{"compound": "Hf2Nb2CN2", "space_group": "Imm2", "method": "r²SCAN+SOC", "remark": "doubtful: it includes the strain energy of another functional's geometry", "energy of formation [eV/atom]": -1.19}